First-principles data

Within r2SCAN, a Ga atom (bonded to 4 O; 3.58 Å from the defect) at an O vacancy (charge 0; the missing O was bonded to 1 In, 1 Ga and 1 Zn; nearest metals Ga at 1.6 Å, In at 2.4 Å, Zn at 2.5 Å, Zn at 2.8 Å and In at 3.0 Å) in a-InGaZnO4 (cooling rate 270 K/ps) (remark: such values missed their lab check; a learned potential made the glass; it may ionize in a larger cell) is found to have a quadrupole coupling C_Q of ⁷¹Ga of 22.4 MHz and a field-gradient asymmetry η of 0.21.